Calculated properties

| Compound | Space group | Case | Functional | Result |
|---|---|---|---|---|
| K2NaRhI4Br2 | C2/m | - | DFT-r2SCAN | theoretical smallest valence-to-conduction band gap at the same k-point 1.696 eV |
| cubic GaPtTa | F4̄3m, cubic | under uniaxial strain of -2% in the [110] direction | DFT-HSE06 | theoretical smallest valence-to-conduction band gap at the same k-point 1.372 eV |
| monoclinic HfS₂Se₂Zr | Cm, monoclinic | under uniaxial strain of +2% in the [010] direction | HSE06+D3 | theoretical smallest valence-to-conduction band gap at the same k-point 1.460 eV; strain energy 3.493 meV atom⁻¹; stress along the uniaxial loading direction (positive for tension) 2.339 GPa |
| trigonal ClPS | P3m1, trigonal | - | HSEsol | theoretical smallest valence-to-conduction band gap at the same k-point 1.770 eV |
| monoclinic BiIMgS₂ | C2/m, monoclinic | - | DD-r2SCANH | theoretical smallest valence-to-conduction band gap at the same k-point 2.899 eV |
| rhombohedral GeS₃Zn | R3̄, rhombohedral | - | evGW0@r2SCAN | theoretical smallest valence-to-conduction band gap at the same k-point 2.405 eV |
| orthorhombic KNbO₃ | - | (010) in-plane biaxial strain of +1.6% | DFT-HSE06 | theoretical smallest valence-to-conduction band gap at the same k-point 4.308 eV |
| orthorhombic BeN₂Si | Pna2₁, orthorhombic | - | DFT-HSE06 | theoretical smallest valence-to-conduction band gap at the same k-point 6.683 eV |